According to WC, the (110) surface of In2Ge (Fm-3m) (4.8 Å film) has an E_vac − E_F of 4.11 eV.